DFT results

formula  space group  system  theory  remark  result
Bi2FeRuO6  R3  superlattice with a 2 + 2 repeat  DFT (PBEsol)  doubtful  spin polarisation near the Fermi level -14.32 %; largest atomic spin magnetic moment 3.694 μB
Pb2ZrRuO6  R3m  -  DFT (PBE)  doubtful  spin polarisation near the Fermi level -67.30 %
Co2Pt2CuNi  Pmm2  superlattice with a 1 + 1 repeat  LDA (VWN)  -  spin polarisation near the Fermi level -54.82 %; largest atomic spin magnetic moment 1.814 μB
Mn2Fe2CoNi  P4mm  superlattice with a 1 + 1 repeat  DFT (PBEsol)  -  spin polarisation near the Fermi level 8.37 %
VGeSe4  P-3m1  superlattice with a 1 + 1 repeat  optB86b-vdW  -  spin polarisation near the Fermi level 34.37 %; largest atomic spin magnetic moment 0.993 μB